| formula | space group | system | method | remark | result |
|---|---|---|---|---|---|
| hexagonal GeO2 | - | nitrogen substitutional on oxygen, charge +1, spin 1, about C1 symmetry, nucleus: Ge with 3 O at 1.71 to 1.73 Å and 1 N at 1.93 Å, 1.93 Å from the atom with the most spin | r²SCAN on HSE06 geometries | a lower, rearranged state exists | quadrupole coupling eQVzz/h of ⁷³Ge -52.1 MHz; net spin on the atom (in its Voronoi cell) -0.010 electrons |
| sapphire (Al2O3) | - | complex formed by a germanium substitutional on aluminum and an oxygen-site vacancy, charge 0, spin 1/2, about C1 symmetry, nucleus: Ge with 3 O at 1.95 to 2.20 Å, part of the defect and with the most spin | HSE06 hybrid DFT | - | quadrupole coupling eQVzz/h of ⁷³Ge 56.4 MHz; field-gradient asymmetry η 0.55; net spin on the atom (in its Voronoi cell) 0.260 electrons; net s spin on the atom (in its PAW sphere) 0.220 electrons; net p spin on the atom (in its PAW sphere) 0.036 electrons; net d spin on the atom (in its PAW sphere) 0.002 electrons |
| alpha-quartz SiO2 | P3_221 | complex formed by a germanium substitutional on silicon and an oxygen-site vacancy, charge -1, spin 1/2, about C1 symmetry, nucleus: Ge with 3 O at 1.84 to 1.87 Å and 1 Si at 2.62 Å, part of the defect and with the most spin | DD-PBE0 on HSE06 geometries | a lower, rearranged state exists | quadrupole coupling eQVzz/h of ⁷³Ge 58.1 MHz; net spin on the atom (in its Voronoi cell) 0.351 electrons |
| GaN | - | germanium substitutional on nitrogen, charge +2, spin 3/2, about C3v symmetry, nucleus: Ge with 4 Ga at 2.39 to 2.41 Å, part of the defect and with the most spin | HSE06 hybrid DFT | - | quadrupole coupling eQVzz/h of ⁷³Ge 1.27 MHz; field-gradient asymmetry η 0.00; net spin on the atom (in its Voronoi cell) 1.291 electrons; net s spin on the atom (in its PAW sphere) 0.013 electrons; net p spin on the atom (in its PAW sphere) 0.857 electrons; net d spin on the atom (in its PAW sphere) 0.004 electrons |